Calculated properties

compound & case & theory & remark & result \\
\hline
amorphous indium gallium zinc oxide with an atomic ratio of In:Ga:Zn = 1:4:1 & O atom (bonded to 2 In and 2 Ga; 2.81 Å from the defect) at an O vacancy holding one H (charge -1; as H on metal; the missing O was bonded to 1 In, 2 Ga and 1 Zn; nearest metals Zn at 2.1 Å, In at 2.2 Å, Ga at 2.2 Å, Ga at 2.8 Å and Zn at 3.1 Å) & HSE06 on r2SCAN geometries & such values missed their lab check; a learned potential made the glass; it may ionize in a larger cell; metals trap two of the electrons, and in HSE06 such forms are almost never as stable as charge +1 & quadrupole coupling C_Q of ¹⁷O -2.42 MHz \\
amorphous indium gallium zinc oxide with an atomic ratio of In:Ga:Zn = 1:3:6 & O atom (bonded to 1 Ga and 2 Zn at 1.79 to 1.93 Å), quenched structure 5, no defects & LAK on r2SCAN geometries & such values missed their lab check; a learned potential made the glass & quadrupole coupling C_Q of ¹⁷O 4.88 MHz \\
amorphous In-Ga-O with In:Ga = 3:1 & O atom (bonded to 2 In and 1 Ga; 3.17 Å from the defect) at interstitial H (charge -1; as H on metal; nearest metals In at 1.8 Å, In at 2.1 Å, In at 2.8 Å, In at 2.9 Å and In at 3.5 Å) & r2SCAN & such values missed their lab check; a learned potential made the glass; usually not the lowest form at this charge & quadrupole coupling C_Q of ¹⁷O 4.91 MHz; field-gradient asymmetry η 0.63 \\
amorphous In-Zn oxide (In:Zn = 2:1) & O atom (bonded to 3 In and 2 Zn at 2.00 to 2.54 Å), defect-free, quenched sample 5 & r2SCAN with semicore states & such values missed their lab check; a learned potential made the glass & quadrupole coupling C_Q of ¹⁷O 2.68 MHz \\
amorphous indium gallium zinc oxide with an atomic ratio of In:Ga:Zn = 1:1:2 & O atom (bonded to 1 In, 1 Ga and 2 Zn; 2.67 Å from the defect) at interstitial H (charge -1; as H on metal; nearest metals Zn at 1.6 Å, Zn at 1.9 Å, Ga at 2.5 Å, Zn at 2.6 Å and Ga at 3.0 Å) & HSE06 on r2SCAN geometries & such values missed their lab check; a learned potential made the glass; usually not the lowest form at this charge; the sign means little, as η is near 1 & quadrupole coupling C_Q of ¹⁷O -3.44 MHz \\
amorphous indium gallium zinc oxide with an atomic ratio of In:Ga:Zn = 10:1:1 & O atom (bonded to 4 In; 3.52 Å from the defect) at interstitial H (charge +1; as a hydroxyl; nearest metals Ga at 2.4 Å, In at 2.6 Å, In at 2.8 Å, In at 2.9 Å and Zn at 3.2 Å) & HSE06 on r2SCAN geometries & such values missed their lab check; a learned potential made the glass; includes a lasting rearrangement of the glass & quadrupole coupling C_Q of ¹⁷O 3.57 MHz \\
amorphous In-Ga-Zn oxide (In:Ga:Zn = 1:1:4) & O atom (bonded to 4 Zn at 1.95 to 2.05 Å), defect-free, quenched sample 6 & r2SCAN with semicore states & such values missed their lab check; a learned potential made the glass & quadrupole coupling C_Q of ¹⁷O 2.21 MHz \\
amorphous In-Ga-O with In:Ga = 2:1 & O atom (bonded to 4 In at 2.08 to 2.22 Å), quenched structure 6, no defects & r2SCAN with semicore states & such values missed their lab check; a learned potential made the glass; the sign means little, as η is near 1 & quadrupole coupling C_Q of ¹⁷O -1.80 MHz \\
amorphous In-Ga-O with In:Ga = 1:2 & O atom (bonded to 2 In and 2 Ga; 3.22 Å from the defect) at an O vacancy (charge 0; the missing O was bonded to 3 Ga; nearest metals Ga at 1.5 Å, In at 2.2 Å, Ga at 2.8 Å, Ga at 2.9 Å and Ga at 3.4 Å) & r2SCAN & such values missed their lab check; a learned potential made the glass & quadrupole coupling C_Q of ¹⁷O 1.60 MHz; field-gradient asymmetry η 0.70 \\
In$_2$O$_3$ in the amorphous phase & O atom (bonded to 4 In at 2.08 to 2.51 Å), quenched structure 6, no defects & LAK on r2SCAN geometries & such values missed their lab check; a learned potential made the glass & quadrupole coupling C_Q of ¹⁷O 2.57 MHz \\
amorphous In-Ga-Zn oxide (In:Ga:Zn = 3:1:1) & O atom (bonded to 1 In, 1 Ga and 1 Zn; 3.82 Å from the defect) at interstitial H (charge +1; as a hydroxyl; nearest metals In at 2.3 Å, In at 2.6 Å, In at 2.7 Å, In at 2.9 Å and In at 3.3 Å) & HSE06 on r2SCAN geometries & such values missed their lab check; a learned potential made the glass; includes a lasting rearrangement of the glass & quadrupole coupling C_Q of ¹⁷O 5.80 MHz \\
amorphous indium gallium zinc oxide with an atomic ratio of In:Ga:Zn = 2:3:1 & O atom (bonded to 2 In and 2 Ga; 2.66 Å from the defect) at an O vacancy (charge 0; the missing O was bonded to 1 In and 2 Ga; nearest metals In at 1.3 Å, Ga at 1.8 Å, Ga at 2.4 Å, In at 3.3 Å and Zn at 3.5 Å) & HSE06 on r2SCAN geometries & such values missed their lab check; a learned potential made the glass; the sign means little, as η is near 1 & quadrupole coupling C_Q of ¹⁷O -2.70 MHz \\
amorphous Ga-Zn-O with Ga:Zn = 1:2 & O atom (bonded to 2 Ga and 1 Zn; 3.05 Å from the defect) at an O vacancy (charge +2; the missing O was bonded to 3 Zn; nearest metals Zn at 1.8 Å, Zn at 1.9 Å, Ga at 3.0 Å, Ga at 3.1 Å and Ga at 3.2 Å) & LAK on r2SCAN geometries & such values missed their lab check; a learned potential made the glass; includes a lasting rearrangement of the glass & quadrupole coupling C_Q of ¹⁷O 5.25 MHz \\
amorphous Ga-Zn-O with Ga:Zn = 2:1 & O atom (bonded to 2 Ga and 1 Zn; 3.01 Å from the defect) (the higher in coupling of 2 such) at an O vacancy holding one H (charge +1; as H on metal; the missing O was bonded to 2 Ga and 1 Zn; nearest metals Ga at 1.7 Å, Zn at 3.0 Å, Ga at 3.0 Å, Ga at 3.2 Å and Ga at 3.5 Å) & LAK on r2SCAN geometries & such values missed their lab check; a learned potential made the glass; includes a lasting rearrangement of the glass & quadrupole coupling C_Q of ¹⁷O 4.81 MHz \\
amorphous indium gallium zinc oxide with an atomic ratio of In:Ga:Zn = 5:1:6 & O atom (bonded to 4 Zn; 3.93 Å from the defect) at interstitial H (charge -1; as H on metal; nearest metals In at 1.8 Å, Ga at 2.2 Å, Zn at 2.6 Å, Zn at 2.7 Å and Ga at 2.9 Å) & r2SCAN & such values missed their lab check; a learned potential made the glass; usually not the lowest form at this charge & quadrupole coupling C_Q of ¹⁷O 2.62 MHz; field-gradient asymmetry η 0.25 \\
amorphous In-Ga-O with In:Ga = 1:1 & O atom (bonded to 2 In and 1 Ga at 1.84 to 2.12 Å), quenched structure 6, no defects & LAK on r2SCAN geometries & such values missed their lab check; a learned potential made the glass & quadrupole coupling C_Q of ¹⁷O 4.71 MHz \\